Calculated properties

DD-PBE0 on HSE06 geometries run on wurtzite GaN (P63mc), Cd on Ga's site next to Zn on Ga's site, charge -1, spin 1/2, about C1 symmetry, nucleus: Ga with 4 N at 1.92 to 1.95 Å, 1.92 Å from the atom with the most spin finished: ⁶⁹Ga quadrupole coupling constant = 5.18 MHz, local spin population from Voronoi analysis = -0.003 electrons